First-principles data

With DFT (PBEsol), we obtain for Ge3Si in P-4m2 a frequency of the lowest Γ-point optical mode (negative values denote imaginary frequencies) of 68.73 1/cm.

Calculations on Fe4Pd in R-3m with EAM (force field) yield a frequency of the lowest Γ-point optical mode (negative values denote imaginary frequencies) of 168.6 1/cm.

Calculations on Al2NP in P3m1 with DFT (r2SCAN) yield a frequency of the lowest Γ-point optical mode (negative values denote imaginary frequencies) of 160.0 1/cm.

Calculations on wurtzite SiC ((10-10) biaxial strain, ε = +1.5%) with DFT (PBEsol) yield a frequency of the lowest Γ-point optical mode (negative values denote imaginary frequencies) of 252.7 1/cm, a mean high-frequency relative permittivity of 7.243 and a zero-frequency electronic refractive index (directional average) of 2.691. When unstrained SiC (2H, P63mc) is measured, the electronic permittivity is 6.84 (along c) and the refractive index is 2.6686 (at 500 nm).

Calculations on Sr2TiPbO6 in P4/mmm with SevenNet-l3i5 (machine-learned potential) yield a frequency of the lowest Γ-point optical mode (negative values denote imaginary frequencies) of -327.9 1/cm.

Calculations on LaB3O6 in C2 with MACE-MPA-0 (machine-learned potential) yield a frequency of the lowest Γ-point optical mode (negative values denote imaginary frequencies) of 77.60 1/cm.

With PET-MAD-S 1.6+D3(BJ) (machine-learned potential), we obtain for InGa3Se4 in P3m1 a frequency of the lowest Γ-point optical mode (negative values denote imaginary frequencies) of 18.82 1/cm.

With DFT (r2SCAN), we obtain for BaCaTi2O6 in I-42m a frequency of the lowest Γ-point optical mode (negative values denote imaginary frequencies) of -138.4 1/cm.